First-principles data

* monoclinic S1 Se1 W1 in No. 8, atomically thin sheet, 1 layer: LDA (remark: doubtful) VBM depth below vacuum 5.89 eV
* Sn2CdSeTe2 in P21/m, (010) surface, 6.6 Å film: PBE VBM depth below vacuum 4.84 eV
* orthorhombic As2 O3 in No. 43, atomically thin sheet, 2 layers: r²SCAN+D3(BJ) VBM depth below vacuum 6.22 eV
* alpha-cristobalite SiO2(001), 8.9 Å film: TPSS VBM depth below vacuum 8.06 eV [observed: SiO2 (amorphous): ionisation energy 9.4 eV]
* hexagonal As1 B1 in No. 187, atomically thin sheet, 1 layer: PBE VBM depth below vacuum 4.91 eV
* CdI2-type HfSe2, atomically thin sheet, 2 layers: LDA VBM depth below vacuum 5.75 eV
* InGaAlAs3 in Imm2, (010) surface, 6.2 Å film: PBE0@PBE VBM depth below vacuum 5.76 eV
* orthorhombic Ga2 S1 Se1(110) in No. 31, 10.4 Å film: LAK VBM depth below vacuum 5.87 eV
* 2H-MoTe2 in No. 194, atomically thin sheet, 2 layers: LDA VBM depth below vacuum 5.01 eV [observed: MoTe2 (P63/mmc): ionisation energy 4.9 eV ((0001) face, photoemission)]
* monoclinic Cd3 S5 Zn2(010) in No. 8, 4.0 Å film: HSEsol VBM depth below vacuum 6.71 eV
* monoclinic Ge1 N4 Si2(010) in No. 11, 4.4 Å film: HSE03 VBM depth below vacuum 6.46 eV
* GaTeCl in Pnnm, sheet, 2 layers: PBE+D3(BJ) VBM depth below vacuum 6.48 eV
* trigonal S1 Se1 Zn2(11-20) in No. 156, 5.9 Å film: HSE06@PBE VBM depth below vacuum 6.80 eV
* trigonal Cd1 O2 Zn1(11-20) in No. 156, 6.9 Å film: HSE06@PBE VBM depth below vacuum 7.13 eV
* In1 Sb1, (110) slab, about 9 Å thick, with P for the outermost Sb: HSE06@PBE VBM depth below vacuum 5.15 eV
* Hf2 S5 Se1 Zr1, neutral Se on the S site (site 2 of 3) in a sheet, 36-atom cell: PBEsol VBM depth below vacuum 6.09 eV
* rock-salt CaO in Fm-3m, (110) surface, 6.8 Å film: PBE+D3(BJ) VBM depth below vacuum 3.70 eV
* tetragonal Ag1 Ga1 Te2(110) in No. 122, 6.7 Å film: PBEsol VBM depth below vacuum 5.27 eV
* rhombohedral Ga2 Se1 Te1 in No. 160, atomically thin sheet, 1 layer: HSE06@PBE (remark: doubtful) VBM depth below vacuum 5.46 eV
* hexagonal Hf1 O4 Si1(10-10) in No. 186, 5.1 Å film: PBE VBM depth below vacuum 7.60 eV
* zinc-blende AlAs(110) in No. 216, 6.1 Å film: PBE VBM depth below vacuum 5.36 eV [observed: AlAs (F-43m): ionisation energy 6 eV]
* trigonal Al3 As2 P1(11-20) in No. 156, 9.9 Å film: r²SCAN+D3(BJ) VBM depth below vacuum 5.72 eV
* hexagonal CsMgCl3(11-20), 14.9 Å film: PBE VBM depth below vacuum 6.79 eV
* w-AlN(10-10), 10.8 Å film: HSE06@PBE VBM depth below vacuum 6.57 eV [observed: AlN (P63mc): ionisation energy 9.5 eV (air-exposed epitaxial film, unchanged after sputter and anneal, synchrotron ARUPS)]